First-principles data

Q: What does RPBE give for an O vacancy (V_O) near the interface in La-doped HfO$_{2}$ on SiO$_{2}$ on Si(001) (1.0 Å into the amorphous HfO2 from interface 2, the first interface of SiO2 with HfO2, total charge 0, reaction: the O vacancy + H2 → 2 H on its cations) (remark: one path at one site in one model; not checked against measurements)?
A: The energy of the initial state relative to the neutral site alone and H2 in the gas is 0.54 eV, the energy of the transition state relative to the neutral site alone and H2 in the gas is 1.02 eV and the energy of the final state relative to the neutral site alone and H2 in the gas is 0.02 eV.

Task: estimate the r²SCAN result for the V$_{Zn}$ defect in ZnTe in F-43m, No. 216 (net spin 0 μB at charge 0 and 1 μB at charge -1) (remark: the spin is unsure; one vibration describes it poorly; one charge would lose its carrier to a band; from an extrapolated curve; such barriers missed their lab check, and real ones can be far lower).
Answer: classical capture barrier from the configuration-coordinate curves (hole capture at charge -1) 0.49 eV

Q: What does LAK on r2SCAN geometries give for heavily doped InAs (F-43m) with 1.56% substitution of In by Tl ([Tl] = 2.8×10²⁰ cm⁻³) (periodic array of neutral dopants, at the undoped r2SCAN+rVV10 lattice, no spin-orbit coupling) (remark: not checked against measurements)?
A: The number of free carriers per dopant in the host's bands is 0.00.

Q: What does r2SCAN+rVV10//rev-vdW-DF2 give for the surface reaction Al(CH$_{3}$)$_{3}$* + CuCl* → Al(CH$_{3}$)$_{3}$Cl* + Cu* on an Al/Cu-terminated η2-CuAl(001) slab in the b < c < a axis setting (remark: this method puts whole depositions too far uphill)?
A: The reaction energy (each species adsorbed separately) is 0.76 eV.

Task: estimate the rev-vdW-DF2 result for SiH2I2 adsorbed on Si-terminated C54-TiSi2(111) precovered with 10.3 CH3 per nm² (1.36 nm² cell) (remark: this method missed its lab check on clean surfaces; the surface itself rearranges; the layer rearranges into a lower form than its reference; a pose with a barely broken bond is lower; an adsorbed state may be short-lived; it may split as it lands; the layer has a lower arrangement that the search missed; may include a further rebuilding of the surface; it binds differently on the clean surface).
Answer: change in adsorption energy from the clean surface (positive if weaker) 0.07 eV

Task: estimate the r²SCAN result for the Ta_Nb + O_i defect complex in Nb in Im-3m, No. 229 (108-site supercell, 2.24 Å apart, sharing 4 host neighbours, O beside 5 Nb).
Answer: change in the relaxation volume on pairing -0.2 Å³, largest displacement of a host atom 0.41 Å, Bader charge of Ta 0.07 e, shortest Ta-Nb distance 2.88 Å, displacement of Ta off the lattice site 0.08 Å and Bader charge of O -1.38 e

Q: What does HSE06 give for a Si vacancy near the interface of nitrided SiO2 on Si(110) (2.7 Å into the Si from interface 1, at a site bonded to 4 Si) (remark: one site in one model; one charge is only metastable; a nearby site is lower; a lower state of another sort isn't counted; this method missed its lab check)?
A: The transition level above valence band of Si (-1/-2) is 1.15 eV, the transition level below conduction band of Si (-1/-2) is -0.03 eV, the transition level above valence band of amorphous SiO2 (-1/-2) is 4.63 eV and the transition level below conduction band of amorphous SiO2 (-1/-2) is 2.84 eV.

Task: estimate the DD-r2SCAN result for the C$_{O}$–V$_{O}$ pair in α-Al$_{2}$O$_{3}$ in R-3c, No. 167 (net spin 0 μB at charge +2 and 1 μB at charge +1, in a metastable form at charge +1) (remark: it has rearranged away from the named sites).
Answer: mass-weighted displacement ΔQ between the charge states (+2/+1) 3.18 amu^½ Å and largest displacement of an atom between the charge states (+2/+1) 0.59 Å

Task: estimate the r²SCAN result for an O vacancy with added H and F near the interface of monoclinic HfO2(001) on amorphous SiO2 (0.2 Å into the monoclinic HfO2 from interface 1) (remark: one site in one model; a lower electronic state wasn't relaxed; not checked against measurements).
Answer: binding energy (positive if bound) relative to a free H atom and a free F atom (charge -2 before and after) 9.13 eV

Task: estimate the harmonic transition-state theory on rev-vdW-DF2 result for the reaction Co(tmeda)Cl2* → Co(CH3N(CH2)CH2CH2N(CH3)CH3)Cl2* + H* on Si-terminated CoSi2(111) (tmeda: tetramethylethylenediamine) (remark: this method missed its lab check on barriers; the barrier may be far too high, as the path may not begin at the reactant's lowest pose).
Answer: log10 of the forward rate constant in s⁻¹ (200 °C) 1.4, log10 of the forward rate constant in s⁻¹ (300 °C) 3.6 and log10 of the forward rate constant in s⁻¹ (400 °C) 5.2

Q: What does optB88-vdW//rev-vdW-DF2 give for the reaction Zr(CH3O)* → Zr* + CH3O* on Si-terminated ZrSi2(021) (axes c < a < b) (remark: this method puts whole depositions too far uphill)?
A: The reaction energy (each species adsorbed separately) is 0.46 eV.

Task: estimate the LAK on r2SCAN geometries result for an O atom (of a hydroxyl; neighbours Zn at 2.05 Å (which has 5 O), In at 2.26 Å (6 O), In at 2.27 Å (6 O); H at 0.968 Å; 0.97 Å from the defect) at interstitial H (charge +1; as a hydroxyl; nearest metals Zn at 2.5 Å, In at 2.7 Å, In at 2.8 Å, In at 2.8 Å and In at 3.4 Å) in amorphous oxide with a metal composition of In:Ga:Zn = 10:1:1 (remark: such values missed their lab check; a learned potential made the glass).
Answer: quadrupole coupling C_Q of ¹⁷O -7.07 MHz and field-gradient asymmetry η 0.21

Task: estimate the LAK on r2SCAN geometries result for a Zn atom (bonded to 4 O; 3.97 Å from the defect) at an O vacancy holding one H (charge +1; as H on metal; the missing O was bonded to 4 In; nearest metals In at 1.9 Å, In at 2.4 Å, In at 2.4 Å, In at 2.8 Å and Zn at 3.5 Å) in non-crystalline In-Zn oxide of metal composition In:Zn = 2:1 (remark: such values missed their lab check; a learned potential made the glass).
Answer: quadrupole coupling C_Q of ⁶⁷Zn -13.9 MHz

Task: estimate the r2SCAN on r2SCAN+rVV10 geometries result for an F atom (bonded to C; F-C 1.34 Å; one of 6 alike) of intact adsorbed octafluorocyclobutane on bare AlN (10-10) substrate (coverage 1.08 per nm²).
Answer: Bader charge of F (ground state) -0.65 e and range of the initial-state F 1s shifts over the like atoms (highest less lowest) 0.18 eV

Task: estimate the LAK with a full core hole on r2SCAN geometries result for an O atom (neighbours Ga at 1.86 Å (which has 4 O), Zn at 1.97 Å (4 O), Zn at 2.01 Å (4 O), Zn at 2.34 Å (4 O); 1.54 Å from the defect) at an O vacancy (charge +2; the missing O was bonded to 2 Ga and 2 Zn; nearest metals Zn at 1.6 Å, Zn at 2.1 Å, Ga at 2.4 Å, Ga at 2.9 Å and Zn at 3.1 Å) in non-crystalline Ga-Zn oxide of metal composition Ga:Zn = 1:2 (1 eV broadening, energy scale calibrated to ZnO's measured peak) (remark: not checked against measurements; a learned potential made the glass; includes a lasting rearrangement of the glass).
Answer: peak cross-section of the O K-edge absorption (1st of 3 peaks) 1.33 Mb, peak cross-section of the O K-edge absorption (2nd of 3 peaks) 0.75 Mb and peak cross-section of the O K-edge absorption (3rd of 3 peaks) 0.50 Mb

Task: estimate the ωB97M-V/SMD//B3LYP-D4 result for the intermediate formed during F⁻-induced W–O scission of the WO$_{3}$ model cluster WO$_{2}$(OH)-OWO$_{2}$OH in water (no further explicit waters, etchant at 1 mol/L, a path on which the metal first binds the new group; at this point: with the bond whole and a new group other than water on the metal).
Answer: W-O Wiberg bond order (bond to the leaving group) 0.78, intrinsic atomic orbital charge on the central W 2.15 e, intrinsic atomic orbital charge on the leaving O -0.84 e and W-F Wiberg bond order (new bond) 0.59